Computed values

Calculations on the band of the O-H stretch of OH bonded to Hf (the 3rd highest in wavenumber of 3 such; one mode per cell) at the reacting site before the step Hf-O-H* + TiCl4 → Hf-O-TiCl3* + HCl (earlier: HfCl4 binds at O-H and loses Cl as HCl, then H2O replaces the grafted group's Cl with OH, releasing HCl (three times)) on α-cristobalite SiO<sub>2</sub>(101) surface with 4.9 single silanol groups per nm² (simulation cell of 1.6 nm²) with r²SCAN+rVV10 yield a mean length of the stretching bonds of 0.962 Å and a Cartesian force constant between the bond's two atoms (along the bond) of 49.6 eV/Å².